DFT results

Compound, Space group, Case, Functional, Remark, Result
orthorhombic plumbous oxide, -, "+2% uniaxial strain along [010], other dimensions held", rev-vdW-DF2, -, optical transition energy (median) 4.675 eV; E_strained − E_unstrained 0.543 meV atom⁻¹; applied uniaxial stress (σ > 0 for tension) 0.757 GPa
orthorhombic Fe2 Ni4 Pd1 Pt1, "Pmm2, #25", -, DFT-LDA, doubtful: it includes the strain energy of another functional's geometry, ΔH_f -0.04 eV per atom